Computed values

1. SnTeS₄ (P2/m), nanosheet, 1-layer-thick film: HSE12s calculated bandgap 1.32 eV
2. Fe₃Co₄Ga (P4/mmm), neutral Ga antisite on the Co site (GaCo), cell size N_atoms = 32: DFT-r2SCAN average DOS within approximately ±0.4 eV of the Fermi level 0.281 states/eV per atom, spin polarization near the Fermi level 4.71 %, total magnetization of the cell 59.57 Bohr magnetons, highest spin moment of any atom 3.107 Bohr magnetons
3. Nb₄AsP₃ (Cm), neutral As antisite on the P site (AsP) (site 5 of 6), cell size N_atoms = 32: OFR2 average DOS within approximately ±0.4 eV of the Fermi level 0.279 states/eV per atom
4. MgCdZnTe₃ (Cm): DFT-PBEsol incompressibility 42 GPa
5. Mg₂RhAu (P4/mmm), (110) slab, 13.7 Å thick layer: MACE-MPA-0 (machine-learned potential) surface energy 1.05 J m-2
6. BaIn₂Ga₂ (I4/mmm), (100) slab, 7.1 Å thick layer: DFT-r2SCAN vacuum work function 3.82 eV
7. Se₂F (P1), Se-site Cl (ClSe) (site 4 of 4), doped with 6.25% chlorine: r²SCAN+D3(BJ) total magnetization of the cell 1 Bohr magnetons, highest spin moment of any atom 0.250 Bohr magnetons
8. rock-salt InSe (Fm-3m): DFT-r2SCAN average DOS within approximately ±0.4 eV of the Fermi level 0.435 states/eV per atom